Computed values

1. Lu2AlInO6 in P2_1/c: r²SCAN (remark: without LO-TO splitting) highest phonon wavenumber at q = 0 (without LO–TO splitting) 671 1/cm
2. MgCuGa in P-62m: PET-OMat-S (machine-learned potential) (remark: without LO-TO splitting) highest phonon wavenumber at q = 0 (without LO–TO splitting) 227 1/cm
3. ScPtBi in F-43m: r²SCAN ΔH_f -1.07 eV per atom
4. CdPt2Si2 in C2/m, on the lattice of MgPt2Si2: DFT-LDA N(E) within ~0.2 eV of E_F 0.331 states/eV per atom
5. Sc2TiO5 in Cmcm: r²SCAN V/N 12.5 Å³ per atom
6. GdCoGe3 in Fmm2: GGA-PBEsol V/N 17.3 Å³ per atom
7. LiFeO3 in R-3: GGA-PBEsol net spin moment 0.00 μB per atom
8. BaIn4Bi2 in C2/m: GGA-PBEsol V/N 30.1 Å³ per atom
9. Be3Hg2ZnS6 in P3m1: r2SCAN+SOC hole effective mass m_h* harmonically averaged over directions 0.788 mₑ
10. SnSSe in I212121: rSCAN V/N 30.7 Å³ per atom
11. Ta2SiP in P4mm: r2SCAN+D3(BJ)-ATM V/N 15.4 Å³ per atom
12. α-PbO2-type SnO2 in Pbcn: r2SCAN+D3(BJ)-ATM (remark: doubtful: it includes the strain energy of another functional's geometry) ΔH_f -1.90 eV per atom [lab value: SnO2 (tetragonal, P42/mnm): formation enthalpy = -580.7 kJ/mol (298 K)]